Computed values

With WC, we obtain for Ge3SSeTe in P3m1, #156 (-1.5% isotropic strain within the (11-20) plane) (remark: doubtful: the k-points may have missed a band edge, or a crossing of bands) a theoretical electronic band gap of 0.30 eV.
With PBE, we obtain for Au2PbSnO4 in P-3m1 (at 2.5 GPa) a V/N of 17.1 Å³/atom.
Calculations on AlIn2N3 in P-3m1, #164 with PBE0 yield a theoretical electronic band gap of 2.67 eV.
With PBE, we obtain for Mo6IrAu in Pm-3, #200 (+2% isotropic strain within the (110) plane) (remark: doubtful: the k-mesh, or the interpolation on it, may be too coarse) a min. Au–1NN distance of 2.821 angstrom.